Mg2ZnO3 [P-6m2], uniaxially strained by +2.4% along [1-100]; PBEsol; E(ε) − E(0) 1.832 meV atom⁻¹; uniaxial normal stress (compression negative) 2.100 GPa
Sc2AlN3 [P-3m1], +2% [11-20] uniaxial strain, lateral dimensions fixed; PET-MAD-S 1.6 (machine-learned potential); E(ε) − E(0) 5.445 meV atom⁻¹; uniaxial normal stress (compression negative) 8.333 GPa
tetragonal YOCl [P4/nmm], +1.12% shear strain between [001] and [100]; r²SCAN; E(ε) − E(0) 0.202 meV atom⁻¹; shearing stress (τ) 0.344 GPa
TiNbRu4IrAl3 [Amm2], -2.25% equibiaxial strain in (100); PBEsol; E(ε) − E(0) 17.92 meV atom⁻¹; avg. in-plane stress (+ = tension) -8.928 GPa
4H-carborundum, uniaxially strained by -3% along [0001]; MEAM (force field); E(ε) − E(0) 16.81 meV atom⁻¹; uniaxial normal stress (compression negative) -16.82 GPa
GaAlN2 [P3m1], -0.8% biaxial strain in the (0001) plane; PBE; E(ε) − E(0) 2.016 meV atom⁻¹; avg. in-plane stress (+ = tension) -3.531 GPa
zirconium mononitride (ZrN) [P63/mmc], uniaxially strained by -3% along [1-100]; SevenNet-l3i5 (machine-learned potential); E(ε) − E(0) 12.03 meV atom⁻¹; uniaxial normal stress (compression negative) -10.43 GPa
Sn5SeTe4 [R-3m], +1% biaxial strain in the (0001) plane; MACE-MPA-0 (machine-learned potential); E(ε) − E(0) 0.994 meV atom⁻¹; avg. in-plane stress (+ = tension) 0.504 GPa
CoNiO2 [P2/m], +2.4% equibiaxial strain in (100); PET-OMat-S (machine-learned potential) (remark: doubtful); E(ε) − E(0) 10.24 meV atom⁻¹; avg. in-plane stress (+ = tension) 6.917 GPa
Sn3GeTe3Se [R3m], -2% biaxial strain in the (0001) plane; PBE; E(ε) − E(0) 3.937 meV atom⁻¹; avg. in-plane stress (+ = tension) -0.951 GPa
Zn6GaAl3O12 [Cm], uniaxially strained by +1% along [001]; MACE-MPA-0 (machine-learned potential); E(ε) − E(0) 0.416 meV atom⁻¹; uniaxial normal stress (compression negative) 1.200 GPa
HfMn2 [P63/mmc], +2% biaxial strain in the (11-20) plane; PET-MAD-S 1.6 (machine-learned potential); E(ε) − E(0) 6.275 meV atom⁻¹; avg. in-plane stress (+ = tension) 3.942 GPa